Computed values

compound	symmetry	case	method	calculated min. direct gap [eV]
Sb₂Se₂Te	No. 166	(0001) in-plane biaxial strain of +2%, no out-of-plane cell relaxation	hybrid DFT (HSE06)	0.474
HfZr3O8	Pmm2	-3% biaxial strain in the (001) plane	HSE06@PBE	6.475
yttrium zirconate	No. 227	-	r2SCAN+D3(BJ)	3.405
ordered Sc₀.₆In₀.₂Ga₀.₂N	No. 107	+1% uniaxial deformation along [001]	PBE0	2.308
SrAl2ZrO6	I-42m	-	GW (G₀W₀@PBE)	4.477
GeSi₂O₆	No. 21	pressure: 12 GPa	PW91	4.961
2H-germanium carbide	-	hexagonal wurtzite as starting point	revTPSS	2.932
GaBP2	P3m1	-	GW (G₀W₀@LDA)	1.805